Calculated properties

compound	functional	remark	result
the reaction MoCp(CO)(NO)* → MoCp(CO)* + NO* on Mo(111)	harmonic transition-state theory on RPBE//rev-vdW-DF2	the saddle has no imaginary mode on a rigid slab	log10 k_f(200 °C) in s⁻¹ 6.9; log10 k_f(300 °C) in s⁻¹ 7.9; log10 k_f(400 °C) in s⁻¹ 8.5; log10 k_b (s⁻¹ per site, unit coverages) at 300 °C 8.8
elementary step CH₃CO* + * → CH₃C* + O* on Ru(0001)	harmonic transition-state theory on optB88-vdW//rev-vdW-DF2	the same calculation in rev-vdW-DF2 missed its lab check on barriers	log10 k_f(200 °C) in s⁻¹ 3.6; log10 k_f(300 °C) in s⁻¹ 5.1; log10 k_f(400 °C) in s⁻¹ 6.1; log10 k_b (s⁻¹ per site, unit coverages) at 300 °C -4.9
the reaction cyclo[CCCCHCHCH]* → CCHCHCHCC* on Rh(211)	harmonic transition-state theory on optB88-vdW//rev-vdW-DF2	the same calculation in rev-vdW-DF2 missed its lab check on barriers; the barrier may be too low, as DFT didn't follow the whole path	log10 k_f(200 °C) in s⁻¹ 6.5; log10 k_f(300 °C) in s⁻¹ 7.5; log10 k_f(400 °C) in s⁻¹ 8.3; log10 k_b(300 °C) in s⁻¹, backward reaction 3.8